Calculated properties

With HSE06, we obtain for LaIrI [P-3m1] a computed VBM–CBM gap of 0.00 eV.

Calculations on Na3FeSiO4(BO3) [P2_1/m] with HSE06 yield a computed VBM–CBM gap of 1.49 eV.

With HSE06, we obtain for ZnSb2H4F16 [P-1] a computed VBM–CBM gap of 7.17 eV.

With HSE06, we obtain for Sr4SiAs4 [P4_2/nmc] a computed VBM–CBM gap of 0.98 eV.

Calculations on DyTm2N3 [P-3m1] with HSE06 (remark: 4f levels left out) yield a computed VBM–CBM gap of 0.94 eV.

Calculations on BaYbCu2P2 [P-3m1] with HSE06 yield a computed VBM–CBM gap of 0.00 eV.

Calculations on KTiI3 [P1] with HSE06 yield a computed VBM–CBM gap of 2.24 eV.

Calculations on Fe4P6ON12 [I-43m] with HSE06 yield a computed VBM–CBM gap of 3.62 eV.

With r²SCAN, we obtain for LiBi2PdO6 [R3] a computed VBM–CBM gap of 0.40 eV.

Calculations on Fr2AgAs [Cmcm] with HSE06 yield a computed VBM–CBM gap of 1.26 eV.

With HSE06, we obtain for Y4Mo2Si3C3 [C2/c] a computed VBM–CBM gap of 0.00 eV.

With r²SCAN, we obtain for Y2Pd2Ag [P4/mbm] a computed VBM–CBM gap of 0.00 eV.